According to r2SCAN, Mg<sub>2</sub>CdSeS<sub>2</sub> (space group #36) has a n<sub>a</sub> of 2.101, a refractive index n<sub>b</sub> (E ∥ b) of 2.104 and a refractive index for light polarized along the c axis of 2.129. According to r2SCAN, PtIn<sub>6</sub>Ge<sub>2</sub>O<sub>9</sub> (space group #225) has a single-axis rms displacement u<sub>rms</sub> (Pt, 0 K) of 0.029 Å, a single-axis rms displacement u<sub>rms</sub> (In, 0 K) of 0.036 Å, a single-axis rms displacement u<sub>rms</sub> (Ge, 0 K) of 0.035 Å and a single-axis rms displacement u<sub>rms</sub> (O, 0 K) of 0.057 Å. At the r2SCAN level, Cu2AlSe2S (space group Cc) shows an rms vibrational amplitude of Cu in the a direction at 298 K of 0.120 Å, an rms displacement of Cu along the b axis at 298 K of 0.117 Å, a r.m.s. amplitude of thermal vibration of Cu along the c-axis at T = 298 K of 0.117 Å, an rms vibrational amplitude of Al in the a direction at 298 K of 0.099 Å, an rms displacement of Al along the b axis at 298 K of 0.100 Å and a r.m.s. amplitude of thermal vibration of Al along the c-axis at T = 298 K of 0.098 Å. At the r2SCAN level, MgBeSi2P4 (space group I-4) (at 300 K) shows a phonon thermal conductivity (κ<sub>ph</sub>) of 36 W/m-K, a κ<sub>lat</sub> without phonon-isotope scattering of 37 W/m-K, a polycrystalline lattice thermal conductivity (100 nm grain size) of 14 W/m-K, a thermal diffusivity due to phonons of 21 mm²/s, a constant-volume heat capacity of 1.76 MJ/(m³ K) and an anharmonic linewidth/frequency (heat-capacity-weighted, %) of 0.41.